Calculated properties

Li2NbVS4 in P-6m2 / DFT-r2SCAN / shear modulus (Hill average) 61.77 GPa / Young's modulus (Hill average) 149.3 GPa / elastic constant C11 198.9 GPa / elastic constant C12 52.54 GPa / elastic constant C13 34.17 GPa
KAgZn2F6 in P4/mmm / PET-MAD-S 1.6 (machine-learned potential) / shear modulus (Hill average) 33.14 GPa / Young's modulus (Hill average) 88.48 GPa / elastic constant C11 145.6 GPa / elastic constant C12 63.53 GPa / elastic constant C13 57.96 GPa / elastic constant C33 152.8 GPa
Al3Co5 in P3m1, lattice parameters set to Cu5Al3 values / EAM (force field) / shear modulus (Hill average) 36.70 GPa / Young's modulus (Hill average) 97.08 GPa / elastic constant C11 147.6 GPa / elastic constant C12 78.55 GPa / elastic constant C13 59.97 GPa / elastic constant C33 133.6 GPa
PoAsBr in P3m1 / r2SCAN+D3(BJ) / shear modulus (Hill average) 21.27 GPa / Young's modulus (Hill average) 53.75 GPa / elastic constant C11 79.19 GPa / elastic constant C12 21.75 GPa / elastic constant C13 24.92 GPa
BaO6OsSb in P312 / SevenNet-0 (machine-learned potential) / shear modulus (Hill average) 28.79 GPa / Young's modulus (Hill average) 77.60 GPa / elastic constant C11 148.4 GPa / elastic constant C12 87.37 GPa / elastic constant C13 55.82 GPa / elastic constant C33 99.19 GPa
Cl6NiPb in R-3 / optB88-vdW / shear modulus (Hill average) 11.65 GPa / Young's modulus (Hill average) 31.40 GPa / elastic constant C11 51.76 GPa / elastic constant C12 24.81 GPa / elastic constant C13 25.79 GPa
AuFe2Ta3 in P4/mmm / PET-OMat-S (machine-learned potential) / shear modulus (Hill average) 65.88 GPa / Young's modulus (Hill average) 178.6 GPa / elastic constant C11 292.8 GPa / elastic constant C12 164.2 GPa / elastic constant C13 159.4 GPa / elastic constant C33 300.6 GPa
SnGe2SSe2 in P3m1 / PET-MAD-S 1.6 (machine-learned potential) (remark: doubtful: it relaxed to a cell whose proportions differ from the given one's by over 8%) / shear modulus (Hill average) 17.66 GPa / Young's modulus (Hill average) 43.58 GPa / elastic constant C11 74.44 GPa / elastic constant C12 20.72 GPa / elastic constant C13 24.02 GPa / elastic constant C33 20.95 GPa
orthorhombic perovskite MgO3Ti / DFT-r2SCAN / shear modulus (Hill average) 116.8 GPa / Young's modulus (Hill average) 293.6 GPa / Poisson's ratio (Hill average) 0.257 / longitudinal speed of sound in a polycrystal 9.382 km/s / transverse speed of sound in a polycrystal 5.367 km/s; vs experimental value: MgO3Ti (ilmenite structure, R-3): longitudinal speed of sound = 8.38 km/s (polycrystal), transverse speed of sound = 4.49 km/s (polycrystal)
ScSiS3 in P-31m / rVV10 / shear modulus (Hill average) 19.43 GPa / Young's modulus (Hill average) 49.24 GPa / elastic constant C11 117.6 GPa / elastic constant C12 29.29 GPa / elastic constant C13 9.82 GPa
Ba2WInO6 in Fm-3m / PET-MAD-S 1.6 (machine-learned potential) / shear modulus (Hill average) 82.85 GPa / Young's modulus (Hill average) 208.9 GPa / elastic constant C11 266.7 GPa / elastic constant C12 85.06 GPa / elastic constant C44 77.93 GPa / Poisson's ratio (Hill average) 0.261
IrTa in Pnma / PET-OMat-S (machine-learned potential) / shear modulus (Hill average) 100.4 GPa / Young's modulus (Hill average) 265.2 GPa / Poisson's ratio (Hill average) 0.320 / longitudinal speed of sound in a polycrystal 4.487 km/s / transverse speed of sound in a polycrystal 2.307 km/s / elastic Debye temperature 302.7 K
Co6Ni5Pt in Immm / MACE-MPA-0 (machine-learned potential) / shear modulus (Hill average) 113.5 GPa / Young's modulus (Hill average) 291.4 GPa / Poisson's ratio (Hill average) 0.283 / longitudinal speed of sound in a polycrystal 6.070 km/s / transverse speed of sound in a polycrystal 3.338 km/s / elastic Debye temperature 491.7 K
Co4PdPt in P3m1 / EAM (force field) / shear modulus (Hill average) 60.04 GPa / Young's modulus (Hill average) 164.0 GPa / elastic constant C11 285.1 GPa / elastic constant C12 180.6 GPa / elastic constant C13 146.1 GPa / elastic constant C33 314.7 GPa
Ti3Mo5 in Im-3m, on the lattice of V3Mo5 / SevenNet-l3i5 (machine-learned potential) / shear modulus (Hill average) 42.26 GPa / Young's modulus (Hill average) 120.6 GPa / elastic constant C11 334.9 GPa / elastic constant C12 246.5 GPa / elastic constant C44 41.00 GPa / Poisson's ratio (Hill average) 0.427
Cs2I4O2U in C2/m / MACE-MPA-0 (machine-learned potential) / shear modulus (Hill average) 3.58 GPa / Young's modulus (Hill average) 9.63 GPa / Poisson's ratio (Hill average) 0.344 / longitudinal speed of sound in a polycrystal 1.840 km/s / transverse speed of sound in a polycrystal 0.897 km/s / elastic Debye temperature 85.48 K
Fe2MnNi5 in I4/mmm / PET-OMat-S (machine-learned potential) / shear modulus (Hill average) 85.05 GPa / Young's modulus (Hill average) 218.5 GPa / elastic constant C11 219.4 GPa / elastic constant C12 132.3 GPa / elastic constant C13 141.3 GPa / elastic constant C33 261.3 GPa
MgOSc2Ti in P4/mmm / MACE-MPA-0 (machine-learned potential) / shear modulus (Hill average) 46.93 GPa / Young's modulus (Hill average) 121.5 GPa / elastic constant C11 143.2 GPa / elastic constant C12 67.87 GPa / elastic constant C13 83.15 GPa / elastic constant C33 130.7 GPa
AuBi3O6 in P2/m / DFT-PBEsol / shear modulus (Hill average) 28.76 GPa / Young's modulus (Hill average) 77.94 GPa / Poisson's ratio (Hill average) 0.355 / longitudinal speed of sound in a polycrystal 3.572 km/s / transverse speed of sound in a polycrystal 1.694 km/s / elastic Debye temperature 228.9 K
CaAgGe in P63/mmc / PET-OMat-S (machine-learned potential) / shear modulus (Hill average) 28.39 GPa / Young's modulus (Hill average) 71.38 GPa / elastic constant C11 122.0 GPa / elastic constant C12 34.48 GPa / elastic constant C13 35.45 GPa / elastic constant C33 44.04 GPa
B5AlSb3As3 in P3m1 / MACE-MPA-0 (machine-learned potential) (remark: doubtful: the cell is unstable against strain in DFT) / shear modulus (Hill average) 37.75 GPa / Young's modulus (Hill average) 101.8 GPa / elastic constant C11 166.1 GPa / elastic constant C12 70.90 GPa / elastic constant C13 88.44 GPa / elastic constant C33 179.2 GPa
MnRhNiZn in Pmmm / SevenNet-0 (machine-learned potential) / shear modulus (Hill average) 24.82 GPa / Young's modulus (Hill average) 70.36 GPa / Poisson's ratio (Hill average) 0.417 / longitudinal speed of sound in a polycrystal 4.438 km/s / transverse speed of sound in a polycrystal 1.673 km/s / elastic Debye temperature 239.2 K
CuF6Mg in C2/m / SevenNet-0 (machine-learned potential) (remark: doubtful: it relaxed to a cell whose proportions differ from the given one's by over 8%) / shear modulus (Hill average) 9.75 GPa / Young's modulus (Hill average) 25.71 GPa / Poisson's ratio (Hill average) 0.318 / longitudinal speed of sound in a polycrystal 3.522 km/s / transverse speed of sound in a polycrystal 1.819 km/s / elastic Debye temperature 250.3 K
Al4As3Sb in I212121 / MACE-MPA-0+D3(BJ) (machine-learned potential) / shear modulus (Hill average) 31.89 GPa / Young's modulus (Hill average) 84.44 GPa / highest zone-centre vibration of the computed cell 352.1 cm⁻¹ / energy relative to the P-4m2 order 0.024 meV/atom / Poisson's ratio (Hill average) 0.324 / Vickers hardness (empirical estimate) 4.816 GPa
BrCl6Cs2Cu in I4/mmm / PET-OMAD-S (machine-learned potential) / shear modulus (Hill average) 6.56 GPa / Young's modulus (Hill average) 17.14 GPa / elastic constant C11 27.62 GPa / elastic constant C12 21.32 GPa / elastic constant C13 1.03 GPa / elastic constant C33 32.66 GPa
NiAu5Ga2Bi2 in P3m1 / PET-OMat-S (machine-learned potential) (remark: doubtful: it relaxed to a cell whose proportions differ from the given one's by over 8%) / shear modulus (Hill average) 8.83 GPa / Young's modulus (Hill average) 25.22 GPa / elastic constant C11 84.09 GPa / elastic constant C12 63.86 GPa / elastic constant C13 48.31 GPa / elastic constant C33 60.85 GPa
InRbS2 in R-3m / DFT-PBEsol / shear modulus (Hill average) 23.81 GPa / Young's modulus (Hill average) 61.30 GPa / elastic constant C11 80.27 GPa / elastic constant C12 36.74 GPa / elastic constant C13 28.38 GPa
Al5Cu2Ni2Rh in P4mm / PET-OMat-S (machine-learned potential) / shear modulus (Hill average) 56.37 GPa / Young's modulus (Hill average) 149.8 GPa / elastic constant C11 178.9 GPa / elastic constant C12 126.1 GPa / elastic constant C13 130.4 GPa / elastic constant C33 178.2 GPa
Al2GeS in I-42d, at 4 gigapascals / PET-OMAD-S (machine-learned potential) / shear modulus (Hill average) 29.48 GPa / Young's modulus (Hill average) 78.86 GPa / elastic constant C11 103.9 GPa / elastic constant C12 71.52 GPa / elastic constant C13 66.30 GPa / elastic constant C33 111.8 GPa
MnRhCoSi in F-43m / MACE-MPA-0 (machine-learned potential) / shear modulus (Hill average) 69.15 GPa / Young's modulus (Hill average) 186.6 GPa / elastic constant C11 256.9 GPa / elastic constant C12 181.2 GPa / elastic constant C44 103.5 GPa / Poisson's ratio (Hill average) 0.349
Ge3Mo4SiZr4 in Pm / PET-OMAD-S (machine-learned potential) / shear modulus (Hill average) 95.84 GPa / Young's modulus (Hill average) 241.2 GPa / Poisson's ratio (Hill average) 0.259 / longitudinal speed of sound in a polycrystal 6.014 km/s / transverse speed of sound in a polycrystal 3.431 km/s / elastic Debye temperature 442.3 K
In4AlSb4As in I-4m2 / MACE-MPA-0 (machine-learned potential) / shear modulus (Hill average) 19.20 GPa / Young's modulus (Hill average) 50.39 GPa / elastic constant C11 76.94 GPa / elastic constant C12 21.05 GPa / elastic constant C13 37.02 GPa / elastic constant C33 58.99 GPa